DFT results

r2SCAN meta-GGA run on Li4RuPdGa2 in P-4m2 finished: electrons per atom (filled shells, Ga 4p) = 2.5, band centre from the Fermi level (filled shells, Ga 4p) = -2.53 eV
r²SCAN+rVV10 run on C13H16N2O3Pd in P-1 finished: electrons per atom (filled shells, C 2p) = 2.7, band centre from the valence band top (filled shells, C 2p) = -5.29 eV, electrons per atom (filled shells, O 2p) = 4.7, band centre from the valence band top (filled shells, O 2p) = -4.10 eV